Simulation summary

Task: estimate the PBEsol result for Ba3Sc2Bi4 (space group C2/m).
Answer: bulk modulus 26 GPa

Q: What does OFR2 give for V_As⁰ (site 6 of 7) in Ga4B3As7 (space group Cm) (42-atom cell, chemical potentials of the pure elements) (remark: doubtful: it includes the strain energy of another functional's geometry)?
A: The defect formation energy is 2.26 eV.